Calculated properties

monoclinic Cu4CoNiSn2 (C2/m), (2+2) SL
functional: PBEsol
calculated energy gap: 0.00 eV